Computed values

Task: estimate the HSE06 (partly with r²SCAN force constants) + T-matrix and Boltzmann transport result for a phosphorus atom occupying an aluminum lattice site (PAl) in 2H-AlN (charge state -2, off-center P, free-carrier scattering neglected, defect concentration 1×10²⁰ cm⁻³) (remark: the same calculation in r2SCAN missed its lab check on dopants that give free carriers; the defect's scattering is probably a little low).
Answer: 300 K lattice thermal conductivity k⊥c 94.1 W/m·K and phonon thermal conductivity parallel to the c-axis at T = 300 K 103 W/m·K

Task: estimate the HSE06 result for an adatom of H on free-standing monolayer 1T-ZrSe2 (remark: depends on the cell's size; not checked against measurements).
Answer: binding energy of the free neutral atom to the sheet (positive if bound) 1.25 eV

Q: What does transition-state theory on optB88-vdW//r²SCAN+rVV10 give for isopropoxodimethylaluminium adsorbed on a full inhibitor layer of bis(dimethylamino)dimethylsilane (bound by SiMe2(NMe2)2 + H* → SiC4H12N* + C2H7N; 1.8 per nm²) on non-crystalline Al2O3 with 7.2 surface OH groups per square nanometer (surface cell area 1.11 nm²) (remark: not checked against measurements; one patch of a glass that a learned potential made; the slab has a lower form; with estimated vibrations)?
A: The activation energy for molecular desorption from the Arrhenius equation at 250 °C is 1.96 eV, the log10 of the molecular desorption rate constant in s⁻¹ at 150 °C is -1.9, the log10 of the molecular desorption rate constant in s⁻¹ at 250 °C is 2.5 and the log10 of the molecular desorption rate constant in s⁻¹ at 350 °C is 5.6.

Task: estimate the r²SCAN+rVV10 result for the reaction Mg (adatom) + Al (top layer) → Mg (top layer) + Al (adatom) (an adatom's exchange into the top layer) on clean AlN(11-20) surface (1.07 nm² supercell).
Answer: ZPE contribution to the activation energy -0.04 eV and ZPE correction to the reaction energy -0.01 eV

Task: estimate the r²SCAN result for an O atom (bonded to 2 In and 1 Ga; 2.87 Å from the defect) at an O vacancy holding two H (charge 0; as two H on metals; the missing O was bonded to 2 In and 1 Ga; nearest metals Ga at 1.9 Å, In at 2.1 Å, In at 2.2 Å, Ga at 3.6 Å and In at 3.7 Å) in a-InGaO (In:Ga = 1:1) (remark: not checked against measurements; a learned potential made the glass; with the core hole its sign may differ).
Answer: initial-state chemical shift of the O 1s binding energy from its mean in the defect-free film -0.11 eV and O 1s binding energy shift in the initial-state approximation, relative to the same atom without the defect 0.06 eV

Task: estimate the r²SCAN result for O_i defect in amorphous In-Ga-Zn oxide, cation ratio In:Ga:Zn = 4:1:1 (charge -2, as an oxide ion, with O bonded to In at 2.19 Å, In at 2.19 Å, In at 2.22 Å, In at 2.28 Å) (remark: a learned potential made the glass).
Answer: highest harmonic LVM wavenumber of the defect in a rigid host 496 1/cm and Bader partial charge on that oxygen -1.27 e

Q: What does LDA give for P21/c ZrO2 with 6.25% of the cations replaced by Y, charge-balanced by O vacancies at 1.56% site concentration (zero external stress, random alloy modelled by one Zr30Y2O63 SQS) (remark: not checked against measurements)?
A: The total energy relative to the ferroelectric orthorhombic phase (Pca21) is -29.2 meV per formula unit.

Task: estimate the r²SCAN+rVV10 result for Mo(CO)6 adsorbed on a-Si2N2O surface with 1.7 NH2 nm⁻², 3.4 OH nm⁻² and 3.4 NH nm⁻² (surface cell area 1.18 nm²) (remark: one patch of a glass that a learned potential made; the slab has a lower form).
Answer: shift in the slab cell's dipole moment caused by adsorption (positive end towards vacuum counted as positive) -0.05 e Å, zero-point correction to the adsorption energy, ΔE_ZPE 0.02 eV and ΔS_ads (harmonic, 250 °C, 1 bar) -172 J/(mol K)

Task: estimate the r²SCAN + transition-state theory with a kT/h prefactor result for a C dangling bond (backed by three Si, a C adatom over a second-layer C) near the interface of SiO2 on the polar faces of 4H-SiC (0.5 Å into the amorphous SiO2 from interface 1, the Si face, (0001), of 4H-SiC against SiO2, total charge 0, reaction: C• + H2 → C-H + H) (remark: one path at one site in one model; the released atom ends up bonded, not free; the same calculation in HSE06 missed its lab check).
Answer: log10 of the forward rate constant (s⁻¹) from the ZPE-corrected barrier at 125 °C 7.0, log10 of the forward rate constant (s⁻¹) from the ZPE-corrected barrier at 400 °C 9.6, log10 of the reverse-reaction rate per second with zero-point vibrational energy correction, 125 °C -18.5 and log10 of the reverse-reaction rate per second with zero-point vibrational energy correction, 400 °C -5.4

Q: What does PBE0-D3(BJ) give for gaseous Lu(NMe2)3?
A: The d_Lu-N (central atom-ligand bond) is 2.115 angstrom, the IAO atomic charge at the Lu center is 1.25 e and the Q_Bader of the central Lu is 2.07 e.

Q: What does PBEsol + Landauer transport give for Ni at the Σ5 (210)[001] symmetric tilt grain boundary of Cu (fcc) (sitting substitutionally on Cu positions, solute excess counted as 7.0 solute atoms per nm²) (remark: the same calculation in r2SCAN missed its lab check on pure metals' clean boundaries; the solute hardly binds there; the solute's site lies off the boundary plane)?
A: The added area-specific resistance vs. the undoped boundary is 0.109 fΩ m², the area-normalized resistance is 0.249 fΩ m², the ⟨R⟩, average electron reflection probability is 22.4 % and the Landauer conductance per unit cross-sectional area is 0.9000 ×10¹⁵ S/m².

Task: estimate the HISS result for a-Ga2O3 containing one V_O (180-atom supercell, sample 5, EF at the CBM, referenced to ½O2) (remark: a learned potential made the glass; not checked against measurements; corrected for the glass's own relaxation).
Answer: formation energy at the most stable site in charge state +2 3.93 eV and formation energy at the most stable site in charge state 0 2.92 eV

Task: estimate the ωB97M-V/SMD//B3LYP-D4 with no outer waters result for aqueous [Cr(C2H4O7P2)(H2O)4]⁻ (octahedral, quartet, ligand bound by 2 phosphoryl O, protonated at alcohol O; ligand, in any protonation state: 1-hydroxyethane-1,1-diphosphonate).
Answer: net atomic charge of chromium from intrinsic atomic orbitals 1.52 e, intrinsic atomic orbital charge on the 1-hydroxyethane-1,1-diphosphonate ligand -2.98 e, mean net charge per inner-sphere water molecule in the intrinsic atomic orbital basis 0.12 e, highest IAO charge on any H atom 0.443 e and net spin population (α − β) on Cr 2.91

Q: What does r²SCAN+rVV10 give for tetragonal P42/nmc Hf0.5Zr0.5O2 with Al and Ta substituting 3.12% and 3.12% of the cations, respectively (zero external stress, random alloy modelled by one Hf15Zr15AlTaO64 SQS) (remark: the cell is held, and may deform if free)?
A: The effective frequency of the polar phonons is 183 1/cm.

Q: What does r²SCAN give for an In atom (bonded to 6 O; 2.53 Å from the defect) at interstitial H (charge -1; as a hydroxyl; nearest metals Zn at 2.4 Å, In at 2.5 Å, Zn at 2.5 Å, Zn at 2.9 Å and Ga at 3.1 Å) in amorphous InGaZnO4 of low density (4.75 g/cm³) (remark: such values missed their lab check, which had only other elements; a learned potential made the glass; metals trap two of the electrons, and in HSE06 such forms are almost never as stable as charge +1)?
A: The C_Q(¹¹⁵In) is -115 MHz and the quadrupolar asymmetry parameter ηQ is 0.67.

Q: What does r²SCAN+rVV10 give for three-coordinated Si bonded to one Ge, one O and one Si near the interface of HfO2/SiO2 on Si0.75Ge0.25(001) biaxially strained to Si (0.6 Å into the Si0.75Ge0.25 from interface 1, the upper (001) face of Si0.75Ge0.25 against SiO2, total charge 0, reaction: Si-H + H2O → Si-OH + H2) (remark: one path at one site in one model; the products have a lower arrangement; not checked against measurements)?
A: The E_final − [E(isolated neutral passivated site) + E(H2O, gas)] is -0.02 eV.

Task: estimate the scalar-relativistic r²SCAN result for an isolated neutral Kr–La atom pair (b = 0 trajectory on the lowest electronic state found, as a function of relative translational energy) (remark: not checked against measurements).
Answer: internuclear separation at closest approach for E = 300 eV 0.958 angstrom, internuclear separation at closest approach for E = 1000 eV 0.695 angstrom and internuclear separation at closest approach for E = 3000 eV 0.4906 angstrom

Q: What does HSE06 give for an antimony atom occupying a carbon lattice site (SbC) in 4H-SiC (at the 2b Wyckoff position with 4 Si nearest neighbours, average distance 1.88 Å)?
A: The nearest-neighbor Sb-Si distance (charge state 0) is 2.32 angstrom and the distance of the Sb atom from the lattice site, charge 0 is 0.03 angstrom.

Q: What does harmonic transition-state theory on rev-vdW-DF2 give for the dissociation of adsorbed Ta(CH3)3Cl2 into adsorbed Ta(CH3)2Cl2 and CH3 on the Si-terminated TaSi2(10-12) surface (remark: this method missed its lab check on barriers; the surface itself rearranges)?
A: The log₁₀(k_−1/s⁻¹), reverse step, per site with θ = 1 for each reacting adsorbate, T = 300 °C is 1.7.

Task: estimate the r²SCAN-D4//ωB97X-D3(BJ) result for the gas-phase dissociative electron attachment e⁻ + Zn(allyl)Me → Zn(allyl) + CH3⁻ (remark: not checked against measurements).
Answer: thermochemical threshold at 0 K 2.92 eV

Q: What does optB88-vdW//rev-vdW-DF2 give for the CF4 adsorbate on Co(0001) (remark: the same calculation in rev-vdW-DF2 missed its lab check on binding energies)?
A: The harmonic free energy of adsorption at 10 Pa and 200 °C is 0.83 eV, the harmonic free energy of adsorption at 10 Pa and 300 °C is 1.03 eV and the harmonic free energy of adsorption at 10 Pa and 400 °C is 1.23 eV.

Q: What does r²SCAN give for an N vacancy near the interface of Si3N4 on the polar faces of GaN (GaN side of interface 1, the Ga-face (0001) of GaN facing Si3N4, 3.9 Å in, 4 Ga neighbours) (remark: one site in one model; the same calculation in HSE06 missed its lab check)?
A: The defect effective U parameter centered on charge state +2 is -0.03 eV, the defect effective U parameter centered on charge state +1 is 2.25 eV and the defect effective U parameter centered on charge state 0 is 0.35 eV.

Task: estimate the HISS result for an O-vacancy complex with 2 N in place of 2 neighboring O, near the interface between amorphous HfO2 and the amorphous In2O3 beneath it (depth in a-HfO2 = 2.0 Å, relative to interface 1) (remark: one site in one model; a metastable level in HSE06; the same calculation in HSE06 missed its lab check).
Answer: ε(+2/+1) − E_VBM, a-In2O3 2.72 eV and ε(+1/0) − E_VBM, a-In2O3 2.78 eV

Q: What does transition-state theory on rev-vdW-DF2//r²SCAN+rVV10 give for the reaction O-H* + Ru(dmpd)2 → O-Ru(dmpd)* + Hdmpd (Ru(dmpd)2 = bis(2,4-dimethylpentadienyl)ruthenium) on β-phase Si3N4(0001) covered by 6.0 OH and 6.0 NH per nm² (1.50 nm² surface unit cell, gas-phase pressure of 10 Pa) (remark: not checked against measurements; the slab has a lower form)?
A: The kB T² d ln k_des/dT for the gaseous product at 250 °C is 1.08 eV and the log10 k in s⁻¹ for the product desorption step at 250 °C is 9.9.

Q: What does LAK on r²SCAN geometries give for an O atom (of a hydroxyl; neighbours Ga at 1.92 Å (which has 5 O), In at 2.18 Å (5 O); H at 0.980 Å; 0.98 Å from the defect) at interstitial H (charge +1; as a hydroxyl; nearest metals Ga at 2.5 Å, In at 2.6 Å, Zn at 2.7 Å, Ga at 2.9 Å and Ga at 3.3 Å) in amorphous indium gallium zinc oxide with an atomic ratio of In:Ga:Zn = 1:3:2 (remark: such values missed their lab check; a learned potential made the glass)?
A: The C_Q(¹⁷O) is 6.61 MHz and the quadrupolar asymmetry parameter ηQ is 0.86.

Q: What does LAK + Boltzmann transport with a constant mean free path give for TiSb2 (I4/mcm, tetragonal) (at the r2SCAN equilibrium geometry) (remark: not checked against measurements)?
A: The transverse Lorentz-force magnetoresistance Δρ/ρ (mean over three axes, B × MFP = 100 T nm) is 3.3 %, the transverse Lorentz-force magnetoresistance Δρ/ρ (mean over three axes, B × MFP = 1000 T nm) is 100 %, the three-axis-averaged longitudinal orbital magnetoresistance at Bλ = 100 T·nm is 2.5 % and the three-axis-averaged longitudinal orbital magnetoresistance at Bλ = 1000 T·nm is 41 %.

Q: What does rev-vdW-DF2//r²SCAN+rVV10 give for the reaction acetone → C3H5O* + H* (by C-H scission, with the H going to the surface's N) on TiN (100), bare (surface cell area 1.16 nm²) (remark: not checked against measurements)?
A: The E(adsorbed products) − E(separated reactants), with the surface annealed is -0.57 eV.

Task: estimate the a collision-limit estimate on ωB97M(2)//PBE0-D3(BJ) result for the gas-phase reaction LaCp2(CF3) → LaCp2 + CF3 (remark: not checked against measurements).
Answer: upper-limit estimate of log10(k∞ / s⁻¹) at T = 200 °C -19.8, upper-limit estimate of log10(k∞ / s⁻¹) at T = 300 °C -13.2 and upper-limit estimate of log10(k∞ / s⁻¹) at T = 400 °C -8.6

Q: What does HSE06 give for interstitial H atom in the vicinity of the a-Al2O3/a-InGa3Zn2O8 interface (0.6 Å deep in the amorphous InGa3Zn2O8 measured from interface #1, number of bonds: 1 to O for charge +1 e, 1 to Ga and 1 to Zn for charge -1 e) (remark: one site in one model; the H stays a proton, with its electrons on the stack's own atoms; this method missed its lab check)?
A: The a_iso (69Ga, atom with the most spin, q = 0) is 3575.8 MHz.

Task: estimate the RPBE on rescaled r²SCAN geometries result for a freestanding 0.63-nm-thick (100)-oriented thin film of Mo (Im-3m, cubic) (4-atomic-layer slab, ordered Cl adsorption on the top side at a coverage of 10.1 × 10¹⁴ atoms/cm²) (remark: this method missed its lab check on elements' work functions).
Answer: mean work function φ (upper and lower surfaces) 4.20 eV

Q: What does HSE06 give for an O vacancy near the interface of monoclinic HfO2(001) on amorphous SiO2 (5.9 Å into the monoclinic HfO2 from interface 1, at a site bonded to 3 Hf) (remark: one site in one model; this method missed its lab check)?
A: The a_iso (177Hf, atom with the most spin, q = +1) is 149.2 MHz.

Q: What does PBE0-D3(BJ)//ωB97X-D3(BJ) give for gaseous Ru(NH3) (name: ammineruthenium) (remark: not checked against measurements)?
A: The VDE (fragmented anion, loosely held together) is 0.95 eV.